DFT results

Task: estimate the r²SCAN+rVV10 result for Sn(100) on Ga2O3(100) (β-gallia structure).
Answer: film–substrate separation 3.10 angstrom

Task: estimate the r²SCAN+rVV10 result for In(101)/A-type sesquioxide-structured La₂O₃(0001).
Answer: film–substrate separation 2.52 angstrom

Q: What does r²SCAN+rVV10 give for Ni(001)/bixbyite-structured Sc₂O₃(110)?
A: The film–substrate separation is 1.96 angstrom.

Task: estimate the r²SCAN+rVV10 result for Sn(100)/SiO₂(0001) (quartz type).
Answer: film–substrate separation 3.45 angstrom

Q: What does r²SCAN+rVV10 give for Pt(111)/andalusite-structured Al₂SiO₅(101)?
A: The film–substrate separation is 1.79 angstrom.

Q: What does r²SCAN+rVV10 give for Ag(111)/X2 oxyorthosilicate-structured Y₂SiO₅(001)?
A: The film–substrate separation is 2.39 angstrom.

Task: estimate the r²SCAN+rVV10 result for Cu(111)/orthorhombic perovskite-structured LaInO₃(010).
Answer: film–substrate separation 1.80 angstrom

Task: estimate the r²SCAN+rVV10 result for Au(001) on Ga2O3(0001) (corundum structure).
Answer: film–substrate separation 2.13 angstrom

Q: What does r²SCAN+rVV10 give for Pd(111)/SiO₂(101) (α-cristobalite type)?
A: The film–substrate separation is 2.29 angstrom.

Task: estimate the r²SCAN+rVV10 result for NiAl(110)/rock salt-structured CaO(001).
Answer: film–substrate separation 2.48 angstrom

Task: estimate the r²SCAN+rVV10 result for Au(111)/TiO₂(110) (brookite type).
Answer: film–substrate separation 2.34 angstrom

Task: estimate the r²SCAN+rVV10 result for RuAl(110)/rock salt-structured CaO(001).
Answer: film–substrate separation 2.45 angstrom

Q: What does r²SCAN+rVV10 give for In(101)/orthorhombic perovskite-structured CaZrO₃(001)?
A: The film–substrate separation is 2.33 angstrom.

Task: estimate the r²SCAN+rVV10 result for Co(0001) on HfSiO4(100) (zircon structure).
Answer: film–substrate separation 1.84 angstrom

Q: What does r²SCAN+rVV10 give for In(101) on Ga2O3(100) (β-gallia structure)?
A: The film–substrate separation is 2.94 angstrom.

Q: What does r²SCAN+rVV10 give for Pd(111)/Ga₂O₃(010) (β-gallia type)?
A: The film–substrate separation is 1.90 angstrom.

Q: What does r²SCAN+rVV10 give for Ru(0001)/rhombohedral trifluoride-structured AlF₃(011̄2)?
A: The film–substrate separation is 2.09 angstrom.

Q: What does r²SCAN+rVV10 give for Pt(111)/monoclinic tungsten trioxide-structured WO₃(010)?
A: The film–substrate separation is 1.88 angstrom.

Task: estimate the r²SCAN+rVV10 result for Au(111) on TeO2(100) (paratellurite structure).
Answer: film–substrate separation 2.88 angstrom

Q: What does r²SCAN+rVV10 give for Rh(001)/TiO2-terminated cubic perovskite-structured SrTiO₃(001)?
A: The film–substrate separation is 2.14 angstrom.

Q: What does r²SCAN+rVV10 give for Ni(111)/B-type pentoxide-structured Nb₂O₅(111)?
A: The film–substrate separation is 1.58 angstrom.

Task: estimate the r²SCAN+rVV10 result for Ir(111)/Si-terminated X1 oxyorthosilicate-structured La₂SiO₅(010).
Answer: film–substrate separation 2.08 angstrom

Task: estimate the r²SCAN+rVV10 result for Au(111)/rock salt-structured MgO(001).
Answer: film–substrate separation 2.78 angstrom

Task: estimate the r²SCAN+rVV10 result for Na(110)/rock salt-structured LiF(001).
Answer: film–substrate separation 3.07 angstrom

Task: estimate the r²SCAN+rVV10 result for AgMg(110)/rock salt-structured VC(110).
Answer: film–substrate separation 1.90 angstrom

Task: estimate the r²SCAN+rVV10 result for Bi(0001)/orthorhombic perovskite-structured LaInO₃(100).
Answer: film–substrate separation 2.58 angstrom

Q: What does r²SCAN+rVV10 give for Mo(110)/B-type pentoxide-structured Ta₂O₅(111)?
A: The film–substrate separation is 1.45 angstrom.

Task: estimate the r²SCAN+rVV10 result for Rh(111)/shcherbinaite-structured V₂O₅(001).
Answer: film–substrate separation 1.90 angstrom

Q: What does r²SCAN+rVV10 give for Nb(110)/Zr-terminated orthorhombic perovskite-structured SrZrO₃(101)?
A: The film–substrate separation is 1.74 angstrom.

Q: What does r²SCAN+rVV10 give for Sn(100)/zircon-structured YPO₄(100)?
A: The film–substrate separation is 2.45 angstrom.

Q: What does r²SCAN+rVV10 give for Pd(111) on ZnTiO3(10−14) (ilmenite structure)?
A: The film–substrate separation is 1.47 angstrom.

Task: estimate the r²SCAN+rVV10 result for Cu(111)/ZrO₂(210) (polar orthorhombic hafnia type).
Answer: film–substrate separation 1.79 angstrom